Q: What does PBE+D3(BJ) give for ordered In₀.₅Ga₀.₅P₀.₅Sb₀.₅ in R3m?
A: The density of states within about 0.2 eV of the Fermi level is 0.146 states/eV per atom.

Task: estimate the r2SCAN meta-GGA result for a sheet of Nb2Te3Se (on the lattice of Hf2Te3Se).
Answer: density of states within about 0.2 eV of the Fermi level 0.973 states/eV per atom

Task: estimate the TPSS result for δ′-NbN in P63/mmc.
Answer: density of states within about 0.2 eV of the Fermi level 0.193 states/eV per atom and mean Fermi velocity 4.701 10⁵ m/s

Task: estimate the PW91 result for ordered Ta₀.₅Nb₀.₅Al₃ in P4/mmm.
Answer: density of states within about 0.2 eV of the Fermi level 0.542 states/eV per atom

Task: estimate the DFT (PBEsol) result for Nb₄CN₃ in P3̄m1 (+0.5% uniaxial strain along [0001]).
Answer: density of states within about 0.2 eV of the Fermi level 0.355 states/eV per atom, energy relative to the unstrained cell 0.255 meV/atom and uniaxial stress, positive in tension 1.639 GPa

Task: estimate the r2SCAN meta-GGA result for Ru₃Ni in P6̄m2 (+3% biaxial strain in the (0001) plane).
Answer: density of states within about 0.2 eV of the Fermi level 0.955 states/eV per atom, mean Fermi velocity 4.199 10⁵ m/s, energy relative to the unstrained cell 40.67 meV/atom and mean in-plane stress, positive in tension 15.59 GPa

As measured, GeSe2 (amorphous) has a shear modulus of 11 GPa and a Young's modulus of 27.5 GPa.
Q: What does PBE+D3(BJ) give for GeSe₂ (germanium diselenide) in P3̄m1?
A: The density of states within about 0.2 eV of the Fermi level is 0.282 states/eV per atom, the mean Fermi velocity is 3.306 10⁵ m/s, the shear modulus (Hill average) is 18.08 GPa, the Young's modulus (Hill average) is 46.68 GPa, the elastic constant C11 is 108.8 GPa and the elastic constant C12 is 40.48 GPa.

Q: What does PBEsol+D3(BJ) give for AuAg₃In₂ in P6̄m2 (+1.2% biaxial strain in the (0001) plane)?
A: The density of states within about 0.2 eV of the Fermi level is 0.225 states/eV per atom.

Q: What does DFT (PBE) give for Ni2In-type Mn₂Sn (-1% uniaxial strain along [1-100])?
A: The density of states within about 0.2 eV of the Fermi level is 0.633 states/eV per atom, the spin polarisation near the Fermi level is -6.18 %, the largest spin moment on one atom is 3.018 μB, the energy relative to the unstrained cell is 0.684 meV/atom and the uniaxial stress, positive in tension is -1.351 GPa.

Q: What does PBE+SOC give for ordered CoGa₀.₅Al₀.₅ in P4/mmm?
A: The density of states within about 0.2 eV of the Fermi level is 0.535 states/eV per atom and the mean Fermi velocity is 2.502 10⁵ m/s.

Task: estimate the revTPSS result for Fe₂Co₃Au₃ in P4̄m2.
Answer: density of states within about 0.2 eV of the Fermi level 0.750 states/eV per atom, spin polarisation near the Fermi level -61.27 % and largest spin moment on one atom 3.040 μB

Q: What does DFT-LDA give for SnReTe₄ in P6̄m2?
A: The density of states within about 0.2 eV of the Fermi level is 0.727 states/eV per atom.

Task: estimate the WC result for Ac (actinium) in Fm3̄m.
Answer: density of states within about 0.2 eV of the Fermi level 1.975 states/eV per atom

Q: What does DFT-LDA give for SbBN₂ in R3m?
A: The density of states within about 0.2 eV of the Fermi level is 0.241 states/eV per atom and the mean Fermi velocity is 4.800 10⁵ m/s.

Q: What does PBE+D3(BJ) give for PbZnGeS₄ in R3m?
A: The density of states within about 0.2 eV of the Fermi level is 0.360 states/eV per atom.

Q: What does rSCAN give for PbSiGe₂ in P4̄m2 (+0.5% biaxial strain in the (001) plane)?
A: The density of states within about 0.2 eV of the Fermi level is 0.051 states/eV per atom.

Q: What does DFT (PBE) give for TiMo₂NiSi₄ in Pm (-2% uniaxial strain along [100])?
A: The density of states within about 0.2 eV of the Fermi level is 0.488 states/eV per atom, the energy relative to the unstrained cell is 4.463 meV/atom and the uniaxial stress, positive in tension is -4.853 GPa.

Task: estimate the DFT (PBEsol) result for TiPd in Pm3̄m (on the lattice of HfPd).
Answer: density of states within about 0.2 eV of the Fermi level 1.715 states/eV per atom, mean Fermi velocity 3.122 10⁵ m/s, spin polarisation near the Fermi level 21.44 %, elastic constant C11 77.77 GPa, elastic constant C12 87.18 GPa and elastic constant C44 27.05 GPa

Task: estimate the DFT (PBEsol) result for AgPd₂FeO₄ in C2/m.
Answer: density of states within about 0.2 eV of the Fermi level 0.647 states/eV per atom, spin polarisation near the Fermi level -26.51 % and largest spin moment on one atom 1.704 μB

Task: estimate the DFT (PBE) result for HgSiBi2 in P3m1.
Answer: density of states within about 0.2 eV of the Fermi level 0.517 states/eV per atom and mean Fermi velocity 4.516 10⁵ m/s

Q: What does vdW-DF-C09 give for C11b Hf₂Cu?
A: The density of states within about 0.2 eV of the Fermi level is 0.518 states/eV per atom and the mean Fermi velocity is 4.078 10⁵ m/s.

Q: What does DFT-LDA give for Fe₂Ni in P3̄m1 (-3.6% biaxial strain in the (0001) plane, other dimensions held)?
A: The density of states within about 0.2 eV of the Fermi level is 1.200 states/eV per atom, the mean Fermi velocity is 2.721 10⁵ m/s, the spin polarisation near the Fermi level is -66.31 % and the largest spin moment on one atom is 2.559 μB.

Task: estimate the AM05 result for AgZr₂ in I4/mmm.
Answer: density of states within about 0.2 eV of the Fermi level 0.631 states/eV per atom and mean Fermi velocity 3.992 10⁵ m/s

Q: What does LDA (VWN) give for NbReS2Se2 in R3m (+1% biaxial strain in the (0001) plane) (remark: doubtful: the average over energy may be far from the value at the Fermi level itself, and can even change the other way)?
A: The density of states within about 0.2 eV of the Fermi level is 0.661 states/eV per atom.